Computed values

Task: estimate the HSE06 result for ScInGa2N4 (010) (C2/m, monoclinic) (4.7 Å film).
Answer: vacuum work function 4.61 eV

Q: What does TM give for a freestanding sheet of CoSeS (P3m1, trigonal) (1 layer) (remark: doubtful)?
A: The vacuum work function is 5.33 eV.

Q: What does PBEsol give for a film, in (100) orientation, of Zn2InAl2 (about 10 Å thick (on the ordered crystal's own axes), with Mg for the outermost In)?
A: The vacuum work function is 4.39 eV.

Task: estimate the r2SCAN result for Rh2CoAl (110) (Fm-3m, cubic) (8.3 Å film).
Answer: vacuum work function 4.77 eV

Task: estimate the r²SCAN+rVV10 result for the (110) surface of MgSc3Ni2 (P4/mmm) (8.9 Å film).
Answer: vacuum work function 3.51 eV

Q: What does r2SCAN give for the (100) surface of TiNb3C2N2 (I4/mmm) (8.8 Å film)?
A: The vacuum work function is 3.31 eV.

Task: estimate the r2SCAN result for WSi (101) (P4/nmm, tetragonal) (11.0 Å film).
Answer: vacuum work function 4.81 eV

Task: estimate the r2SCAN result for GdRhSi (110) (Pnma, orthorhombic) (3.7 Å film).
Answer: vacuum work function 3.34 eV

Q: What does PBEsol give for HfIrGe (100) (Pnma, orthorhombic) (12.9 Å film)?
A: The vacuum work function is 3.37 eV.

Q: What does r2SCAN give for ZrCoSi3 (100) (Cmmm, orthorhombic) (5.7 Å film)?
A: The vacuum work function is 4.73 eV.

Q: What does HSE06 give for AgCrTe2 (11-20) (R-3m, rhombohedral) (3.9 Å film)?
A: The vacuum work function is 5.53 eV.

Task: estimate the r2SCAN result for Ca2MgNi2 (100) (Immm, orthorhombic) (12.4 Å film).
Answer: vacuum work function 3.12 eV

Q: What does MGGAC give for Ba4AgGe (001) (C2/c, monoclinic) (9.2 Å film)?
A: The vacuum work function is 2.26 eV.

Q: What does r2SCAN give for the (110) surface of Ir3Rh5 (P4/mmm) (9.5 Å film)?
A: The vacuum work function is 5.31 eV.

Q: What does LDA give for Ag3Al (001) (C2/c, monoclinic) (11.7 Å film)?
A: The vacuum work function is 4.95 eV.

Task: estimate the HSE06 result for ZrBi (101) (P4/nmm, tetragonal) (13.4 Å film).
Answer: vacuum work function 3.42 eV